When the (110) surface plane of intermetallic Cu₅Al₄ (No. 139) (film thickness 11.1 Å) is calculated with r2SCAN, the average DOS within approximately ±0.2 eV of the Fermi level is 0.386 states/eV per atom.
We ran r2SCAN on the (010) surface plane of ordered Si₁.₅Ge₀.₅C (No. 8) (film thickness 4.7 Å) and found that its average DOS within approximately ±0.2 eV of the Fermi level is 0.317 states/eV per atom.